Computed values

ordered ZnSe0.25S0.75 [No. 215], barium on the zinc site, ordered alloy / hybrid DFT (HSE06) (remark: this charge state isn't settled) / nearest-neighbor Ba-S distance (charge state 0): 2.84 Å / barium displacement from the lattice site in the 0 charge state: 0.24 Å